DFT results

GeSe in the amorphous state, reaction Ge-Ge + CH3OH → Ge-OCH3 + H-Ge of one molecule with one Ge-Ge bond, mean over 3 typical bonds by rev-vdW-DF2 on r2SCAN+rVV10 geometries (remark: barely checked against measurements; a learned potential made the glass; probably about 0.2 eV too low, to judge by coupled cluster on molecules; many such bonds gave no path; at some sites the attacked bond doesn't fully break; at some sites it includes a lasting rearrangement of the glass) -> transition state energy ETS (referenced to the free gas and pristine glass) 2.05 eV
CH3-precovered (6.5 nm⁻²), Si-terminated TaSi2(10-12) with adsorbed TaBr5, 1.53 nm² cell by optB88-vdW//rev-vdW-DF2 (remark: a rough estimate, and no saddle; the path's top lies elsewhere) -> penetration energy of the molecule through the preadsorbed layer vs. gas phase 1.12 eV
reaction of Al(N(CH3)2)3 with Si2H6 in the gas phase to give AlH(N(CH3)2)2 and CH3N(CH3)SiH2SiH3 by PBE0-D3(BJ)//ωB97X-D3(BJ) (remark: not checked against measurements; the saddle lies below the separated products) -> enthalpy of the singlet transition state relative to the separated reactants at 298 K 4.6 kJ/mol
substitutional Ru on the Al site at the Σ5(210)[001] symmetric tilt grain boundary of CsCl-type RuAl, 0.84 solute atoms per nm² by r2SCAN + Landauer transport (remark: this method missed its lab check on pure metals' clean boundaries; what a magnetic solute adds depends strongly on the functional; the functionals differ on the solute's moment; may not be converged) -> solute-induced increase in specific grain boundary resistance 0.14 fΩ m², area-specific resistance 1.94 fΩ m², average probability of electron reflection 72.2 %, Landauer conductance divided by cross-sectional area 0.3714 ×10¹⁵ S/m²
aqueous oxidation of the Si-Si bond of SiH(OSiH3)2-SiH3 (a cluster model of silicon's native oxide) by HO2⁻, 3 further explicit waters, etchant at 1 mol/L, multistep oxidation by ωB97M-V/C-PCM//B3LYP-D4 (remark: this method missed its lab check; the change with temperature is unreliable) -> lg(k/s⁻¹) per bond from Eyring theory at 80 °C and c(etchant) = 1 mol/L 7.3
a single Al adatom at a B step (with a triangular microfacet) of Pt(111) by RPBE (remark: the same calculation in r2SCAN+rVV10 missed its lab check on barriers) -> Ed on the upper terrace (hop mechanism) 0.250 eV, diffusion barrier for hopping along the lower step edge 0.209 eV, ES barrier for descent by hopping, E_saddle(step) − E_saddle(terrace) 0.180 eV
bare Cu(111) surface, O atom (bonded to C and Al, and to Cu of the surface; one of 2 alike) of intact adsorbed Al(OMe)3, coverage 1.14 per nm² by PBEsol ΔSCF on r2SCAN+rVV10 geometries (remark: its lab check passed, but had no case like this) -> BE(O 1s) relative to the Fermi edge with single-line experimental calibration 531.21 eV
pristine β-Si3N4(0001), surface Si atom (bonded to H and 3 N; 0.2 Å below the adsorbate-free surface's top heavy atom; Si-N 1.74 to 1.77 Å; one of 2 alike) beside reacted trisilylamine (split into H6NSi3 (on N and Si) and 3 × H (on Si)), coverage 0.67 per nm² by PBEsol ΔSCF on r2SCAN+rVV10 geometries (remark: its lab check passed, but had no case like this; the surface is metastable, as it has a lower form; other products may be lower) -> EB(Si 2p3/2) (adsorbate-free surface E_vac = 0, calibrated to one experimental line) 106.87 eV, Si 2p3/2 binding energy shift relative to the substrate peak 0.15 eV
reaction Mo((CH3)3CN)2(N(CH3)2)2* → Mo((CH3)3CN)(N(CH3)2)2* + (CH3)3CN* on Mo(321) precovered with 5.4 CO per nm², 1.67 nm² cell by r2SCAN+rVV10//rev-vdW-DF2 (remark: the same calculation in rev-vdW-DF2 missed its lab check on clean surfaces' barriers; the barrier may be far too high, as the path may not begin at the reactant's lowest pose; the layer rearranges into a higher form than its reference, and a lower one may exist; the clean surface's value is doubtful) -> transition-state energy relative to that on the clean surface, both referenced to the gas phase 2.06 eV
Si(100)-(2×1), with one Cl on each dimer atom, C atom (in C6H18AlN3; bonded to 3 H and N; C-N 1.44 Å; one of 4 alike) of reacted Al(NMe2)3 (turned into C6H18AlClN3 (with Cl from the slab, on Si)), coverage 0.85 per nm² by r2SCAN ΔSCF on r2SCAN+rVV10 geometries (remark: not checked against measurements; other products may be lower) -> binding-energy shift of the C 1s photoelectron peak relative to C attached to 3 H and one N in gaseous tris(dimethylamino)alane -1.10 eV, initial-state part of the C 1s shift (relative to C bonded to 3 H and N in gaseous Al(NMe2)3) 0.08 eV, final-state (screening) part of the C 1s shift (relative to C bonded to 3 H and N in gaseous Al(NMe2)3) -1.18 eV
zinc-blende SiGe, Cr_i center, an ordered alloy, charge +1, spin 5/2, about Td symmetry, nucleus: Cr with 4 Si at 2.51 Å and 6 Ge at 2.81 to 2.82 Å, part of the defect and with the most spin by DD-PBE0 on HSE06 geometries (remark: not checked against measurements) -> nuclear quadrupole coupling e²qQ/h of ⁵³Cr 0.00 MHz
O at an interstitial site in amorphous Ga-Zn oxide (Ga:Zn = 1:1 at. ratio), mean over sites by HISS + transition-state theory with r2SCAN prefactors (remark: a learned potential made the glass; not checked against measurements; a lower hop is often missed; leaves out hops that are too fast for the theory, which lowers the mean) -> log10 k_hop for the excess oxide ion by its lowest-barrier hop, k in s⁻¹, q = -2, 100 °C -0.1, log10 k_hop for the excess oxide ion by its lowest-barrier hop, k in s⁻¹, q = -2, 250 °C 3.7, log10 k_hop for the excess oxide ion by its lowest-barrier hop, k in s⁻¹, q = -2, 400 °C 5.7
amorphous indium gallium zinc oxide with an atomic ratio of In:Ga:Zn = 5:1:3, Zn atom (bonded to 4 O at 1.94 to 2.08 Å), defect-free, quenched sample 5 by r2SCAN with semicore states (remark: such values missed their lab check; a learned potential made the glass) -> ⁶⁷Zn quadrupole coupling C_Q (eQV_zz/h) 42.9 MHz
bare Ir(111), band of the antisymmetric deformation of CH3 bonded to N (the higher in wavenumber of 2 such; 2 modes per cell) at the reacting site after the step SiMe3* → SiMe2* + Me* (earlier: SiMe3(NMe2) dissociates at its bond to NMe2), 1.0 nm² cell by r2SCAN+rVV10 (remark: such values missed their lab check in r2SCAN+rVV10; the product may have lower forms) -> position of the band's lowest-lying mode in the harmonic approximation 1448 cm^-1, harmonic wavenumber of the highest mode in the band 1464 cm^-1
amorphous InGaZnO4, reaction Zn-O + H2S → Zn-SH + H-O of one molecule with one Zn-O bond, at one 2.01 Å bond picked as typical, with the attacked Zn bonded to 4 O, and the leaving O to 2 Zn and 2 In at angles of 107°, 118° and 127° to the bond, in the product by r2SCAN+rVV10 (remark: a learned potential made the glass; other bonds change too; the molecule falls apart with no barrier) -> internuclear distance r between the attacked zinc and the leaving oxygen 4.11 Å, Zn(attacked)–S(molecule) distance 2.29 Å, S(molecule)–H(transferred) distance 2.30 Å, r(leaving O···transferred H) 0.97 Å
rock salt-type AlN:B,Gd (4.17% B, 4.17% Gd, relative to all cations), stress-free, one quasi-random Al44B2Gd2N48 cell by HSE06 on r2SCAN+rVV10 geometries (remark: the same calculation in r2SCAN+rVV10 missed its lab check) -> energy difference from the wurtzite phase, E − E_wurtzite 369.2 meV per formula unit